{"formula": "lautite (CuAsS)", "sg": "Pnma", "case": "(010) surface, 7.7 Å film", "xc": "vdW-DF-C09", "density of states within about 0.2 eV of the Fermi level [states/eV per atom]": 0.317}